Calculated properties

According to DFT (r2SCAN), the NiPSe(001) surface (Pbca, No. 61) has an adsorption energy of COOH by r2SCAN of -0.45 eV, an adsorption energy of HCOO by r2SCAN of -0.73 eV and an adsorption energy of COOH less that of HCOO by r2SCAN of 0.28 eV. At the DFT (r2SCAN) level, the FeCo2P3(031) surface (Pnma, No. 62) (slab: large) shows an adsorption energy of COOH by r2SCAN of -0.95 eV, an adsorption energy of HCOO by r2SCAN of -1.13 eV and an adsorption energy of COOH less that of HCOO by r2SCAN of 0.18 eV. At the DFT (r2SCAN) level, the ReTe3(100) surface (Im-3, No. 204) (slab: large) shows an adsorption energy of COOH by r2SCAN of -0.98 eV, an adsorption energy of HCOO by r2SCAN of -1.49 eV and an adsorption energy of COOH less that of HCOO by r2SCAN of 0.51 eV.